compound, system, theory, remark, result
a Si dangling bond (backed by two Si and one O) with Sb in place of the Si near the interface of HfO2 on Si(001), "0.5 Å into the Si from interface 1, the upper (001) face of Si against HfO2", HISS, one site in one model; not checked against measurements, passivation reaction energy (negative if exothermic) exchanging atoms with rhombohedral Sb and Si (Fermi level at mid-gap of Si) -0.16 eV
SiO2 on Si(001), "Si dangling bond (backed by three Si, a model of the Pb1 centre) with Sb in place of the Si near the interface, 0.7 Å into the Si from interface 2", HSE, one site in one model; not checked against measurements, passivation reaction energy (negative if exothermic) exchanging atoms with rhombohedral Sb and Si (Fermi level at mid-gap of Si) -1.05 eV
"a Si dangling bond (backed by one Ge, one O and one Si) with Sb in place of the Si near the interface of HfO2/SiO2 on Si0.75Ge0.25(001) strained to Si", "0.6 Å into the Si0.75Ge0.25 from interface 1, the upper (001) face of Si0.75Ge0.25 against SiO2", HISS, one site in one model; not checked against measurements, passivation reaction energy (negative if exothermic) exchanging atoms with rhombohedral Sb and Si (Fermi level at mid-gap of Si0.75Ge0.25) 0.23 eV